Simulation summary

Crystal & Symmetry & Method & Fermi-level density of states [per eV per atom] \\
\hline
Bi4Cd2SrYb & I4mm & r2SCAN+rVV10 & 0.32 \\
CaCuNi2 & R-3m & DFT-r2SCAN & 0.62 \\
AuLaPdSi2 & I-4m2 & DFT-r2SCAN & 0.36 \\
As4CuLa2Pd3 & P-4m2 & DFT-r2SCAN & 0.31 \\
AsEuGeRu2 & I4mm & DFT-r2SCAN & 0.62 \\
AuCNb2 & R-3m & DFT-r2SCAN & 0.51 \\
K2RbTe3 & Cmcm & r2SCAN+rVV10 & 0.28 \\
6R-tantalum disulfide & - & r2SCAN+rVV10 & 0.54 \\